Calculations on a neutral In interstitial in Ca5In2 in C2/c (28-atom cell, In-rich) with DFT-HSE06 (remark: doubtful: it includes the strain energy of another functional's geometry) yield an energy of formation of -0.33 eV.
With DFT-PBEsol, we obtain for Sc4ZrZn in P4/mmm a volume of 21.6 A^3/atom.
With PET-OMat-S (machine-learned potential), we obtain for W4Mo4CoNi in P1 a formation enthalpy of 0.17 eV atom⁻¹.
Calculations on a selenium-on-sulfur substitution in Cu3NbS2Te2 in Cmm2 (1-in-8 replacement) with DFT-HSE06 yield a substitution energy of 0.17 eV.